Computed values

Crystal & Symmetry & Case & Method & Computed ε(lowest unoccupied) − ε(highest occupied) [eV] \\
\hline
orthorhombic GaAlAsSb & Pmm2 & germanium on the antimony site (Ge_Sb), biaxial ε∥ = -3% on (001) ≡ {001}_tet, doping level 1/8 & GGA-PBE & 0.000 \\